Task: estimate the TASK result for As1 Cd2 Sb3 Si1 Sn1 (P1, #1).
Answer: hole mass (harmonic mean over directions) 0.103 m_e

Task: estimate the MS-B86bl result for As1 Br2 I1 Sr3 (P4/mmm, #123).
Answer: hole mass (harmonic mean over directions) 0.471 m_e

Task: estimate the r2SCAN meta-GGA result for Bi1 S3 Y1 (P21/m, #11) (remark: doubtful: two programs disagree under PBEsol).
Answer: hole mass (harmonic mean over directions) 1.118 m_e

Q: What does r²SCAN+D3(BJ) give for BiSb3S4Br4 (P1) (remark: doubtful)?
A: The hole mass (harmonic mean over directions) is 1.062 m_e.

Task: estimate the MN15-L result for InBiS2 (R3m).
Answer: hole mass (harmonic mean over directions) 0.876 m_e

Q: What does OFR2 give for Mg2 Pb3 S3 Se2 (R3m, #160)?
A: The hole mass (harmonic mean over directions) is 0.251 m_e.

Q: What does r²SCAN+rVV10+SOC give for In1 S6 Y3 (R3, #146)?
A: The hole mass (harmonic mean over directions) is 0.680 m_e.

Task: estimate the GGA-PBEsol result for MgTiIrTl (F-43m).
Answer: hole mass (harmonic mean over directions) 0.626 m_e, shear modulus (Hill average) 18.93 GPa, Young's modulus (Hill average) 54.41 GPa, elastic constant C11 147.0 GPa and elastic constant C12 141.5 GPa